Simulation summary

InF3(01-12), reaction In* + 3 F* + 2 Htfac(g) → In vacancy + InF(tfac)2(g) + 2 HF(g) (tfac = trifluoroacetylacetonate) at a top In atom (originally bonded to 6 F), 1.17 nm² cell by RPBE//r2SCAN+rVV10 (remark: r2SCAN+rVV10 missed its lab check on which materials etch) => energy change of the overall reaction per etched atom 2.70 eV
β-phase ZrF4(-111), reaction Zr* + 4 F* + 3 SiH4(g) → Zr vacancy + ZrH3F(g) + 3 SiH3F(g) at a top Zr atom (originally bonded to 6 F), in-plane supercell area: 1.80 nm2 by RPBE//r2SCAN+rVV10 (remark: r2SCAN+rVV10 missed its lab check on which materials etch) => energy change of the overall reaction per etched atom 4.29 eV
fluorinated (-111) surface of monoclinic HfO2 with 18.3 F atoms per nm², reaction Hf* + 4 F* + H2(g) → Hf vacancy + HfHF3(g) + HF(g) at a top Hf atom (originally bonded to 6 F; already out on the surface, 6.3 Å from its lattice site), reconstructed surface, 1.31 nm² cell by rev-vdW-DF2//r2SCAN+rVV10 (remark: r2SCAN+rVV10 missed its lab check on which materials etch; the surface has many rebuilt forms, and lower ones may exist; the surface is metastable, as it has a lower form) => energy change of the overall reaction per etched atom 4.10 eV
GaF3(01-12) (5-fold-coordinated site), reaction Ga* + 3 F* + 2 PEt3(g) → Ga vacancy + GaF3(PEt3)2(g) at a top Ga atom (originally bonded to 5 F), in-plane supercell area: 2.01 nm2 by rev-vdW-DF2//r2SCAN+rVV10 (remark: not checked against measurements) => energy change of the overall reaction per etched atom 1.25 eV
crystalline BaF2 (Fm-3m), etch reaction BaF2(s) + 2 C2H6(g) → Ba(C2H5)2(g) + 2 HF(g) by ωB97M-V//r2SCAN+rVV10 (remark: only r2SCAN+rVV10 has a lab check's verdict) => energy change of the overall reaction per etched atom 9.99 eV
ZrF4 in amorphous form, reaction Zr* + 4 F* + 4 Zn(C2H5)2(g) → Zr vacancy + Zr(C2H5)4(g) + 4 ZnF(C2H5)(g) at a top Zr atom (originally bonded to 6 F), in-plane supercell area: 1.39 nm2 by r2SCAN+rVV10 (remark: this method missed its lab check on which materials etch; one site of one small amorphous model) => energy change of the overall reaction per etched atom 7.99 eV